Computed values

According to r2SCAN+rVV10, ordered K0.4Na0.6At [C2/m, No. 12] has a nearest neighbours (Na–At) of 3.13 Å and a nearest neighbours (K–At) of 3.63 Å. According to DFT (r2SCAN), InAuLaCa [F-43m, No. 216] (remark: metallic, and in good metals electrons carry most of the heat) has an electronic thermal conductivity by Wiedemann Franz at 300 K of 14 W/(m K), a bulk over shear modulus of 3.12, a longitudinal sound speed of 3.23 km/s, a transverse sound speed of 1.53 km/s, a mean sound speed of 1.72 km/s, a Debye temperature of 170 K and a minimum lattice thermal conductivity of 0.38 W/(m K). At the DFT (r2SCAN) level, BiBa2SbO6 [Pn-3, No. 201] shows a formation energy of -2.23 eV/atom. According to DFT (r2SCAN), Al5ZnAg6 [C2/m, No. 12] has a field gradient Vzz (Zn) of -1.56 ×10²¹ V/m², a field gradient's asymmetry (Zn) of 0.51, a quadrupole coupling size (Zn) of 4.61 MHz and a highest NQR line (Zn) of 1.32 MHz. According to r2SCAN+U, Mn9Zn2O13 [P-1, No. 2] has an elastic constant (C11) of 184 GPa, an elastic constant (C12) of 126 GPa, an elastic constant (C13) of 70.3 GPa, an elastic constant (C22) of 246 GPa, an elastic constant (C23) of 127 GPa and an elastic constant (C33) of 194 GPa. At the r2SCAN+rVV10 level, C14H14O3S [P-1, No. 2] shows an electron mass (at 13° from [10−1]) of 17 m_e and an electron mass (at 17° from a) of 38 m_e. At the DFT (r2SCAN) level, Fe3Ir [Immm] shows an electrons per atom (filled shells, Fe 3d) of 6.7, a band centre from the Fermi level (filled shells, Fe 3d) of -2.85 eV, an electrons per atom (filled shells, Ir 5d) of 8.1 and a band centre from the Fermi level (filled shells, Ir 5d) of -3.43 eV. At the DFT (r2SCAN) level, Fe4NbP2 [P42/mnm, No. 136] shows a mean Bader basin volume (Nb) of 13.7 Å³, a mean Bader basin volume (Fe) of 10.3 Å³ and a mean Bader basin volume (P) of 14.9 Å³. At the DFT (r2SCAN) level, Na4VO5H [Pnma, No. 62] shows an elastic constant (C44) of 29.5 GPa, an elastic constant (C55) of 22.3 GPa and an elastic constant (C66) of 32.7 GPa. According to r2SCAN+rVV10, SnCsPS4 [Pnma, No. 62] has a gap slope with pressure of -133 meV/GPa, a theoretical gap slope with log volume of 2.64 eV, a theoretical least direct gap slope with log volume of 2.79 eV and a hydrostatic bulk modulus of 19.9 GPa. At the DFT (r2SCAN) level, TiCr2B4 [Immm] shows a mean Bader basin volume (Ti) of 7.8 Å³, a mean Bader basin volume (Cr) of 9.2 Å³ and a mean Bader basin volume (B) of 8.4 Å³. At the r2SCAN+rVV10 level, CuSrSb [I41md, No. 109] shows a plasma frequency of 0.85 eV, a rms Fermi velocity of 1.99 ×10⁵ m/s, a resistivity times mean free path of 149 ×10⁻¹⁶ Ω m², a lowest plasma frequency of 0.45 eV, a highest plasma frequency of 0.99 eV and a resistivity times mean free path along best axis of 111 ×10⁻¹⁶ Ω m².